Calculated properties

Compound; Symmetry; Method; Remark; E_form [eV per atom]
ordered BaSe0.25Te0.75; No. 65; GGA-PBEsol; -; -1.9
BaCuZnIn; No. 160; vdW-DF3-opt2; doubtful: it includes the strain energy of another functional's geometry; -0.2
VPd3Se4; No. 215; r2SCAN meta-GGA; -; -0.5
NbW3S8; R-3m; BEEF-vdW; -; -0.7
Na2PbSnCl6; R3; HSE06 hybrid DFT; -; -1.5
SnPb2CGe2; No. 119; HSE06 hybrid DFT; -; 0.7
Zr3Pt2RhZn3; No. 189; r2SCAN+SOC; -; -0.8
SiGe3Te4I4; No. 1; r2SCAN+D3(BJ); -; -0.3
ZrV2CuN; No. 123; RPA@r2SCAN; -; -0.6
CuAgZnGeS4; I-4; DFT-LDA; -; -0.5
GaAl3InBAs6; No. 8; r2SCAN+D3(BJ); -; -0.3
Mn2GaSi; No. 123; AM05; doubtful: it includes the strain energy of another functional's geometry; -0.3